the aqueous cleavage of the Si-Si bond of Si(OH)3-SiH2CH3 (a cluster model of carbon-doped silicon) by water, 3 further explicit waters, in pure water, associative path by DLPNO-CCSD(T)/CBS//B3LYP-D4 plus ωB97M-V/SMD solvation (remark: this method missed its lab check) => Gibbs free energy barrier at 25 °C (largest rise from the reactants or any preceding minimum) 135.6 kJ mol⁻¹, base-10 logarithm of the per-bond Eyring rate (s⁻¹) in neat water at 25 °C -11.0
aqueous oxidation of the Si-H bond of SiH-H on an edge of a ten-atom cage cut from silicon and capped with H, as on a (100) face (a cluster model of silicon) by H2O2 with F⁻, stepwise oxidation by 1 molar preassociated etchant with 3 added explicit waters by r2SCAN-D4/SMD//B3LYP-D4 (remark: this method missed its lab check) => Gibbs free energy barrier at 25 °C (largest rise from the reactants or any preceding minimum) 76.7 kJ mol⁻¹, log₁₀(k_TST/s⁻¹) per bond (25 °C, [preassociated etchant] = 1 M) -0.6